Simulation summary

HSE06+SOC gives electrons in Bi4GeS7 (space group Cm) a Seebeck coefficient at 900 K (doping 1e+18 per cm³) of -227 μV/K, a Seebeck coefficient at 900 K (doping 1e+19 per cm³) of -271 μV/K and a Seebeck coefficient at 900 K (doping 1e+20 per cm³) of -128 μV/K. r2SCAN+U predicts that Sr2YMoO6 (space group C2/m) has a magnetic moment of 0.00 μB per atom.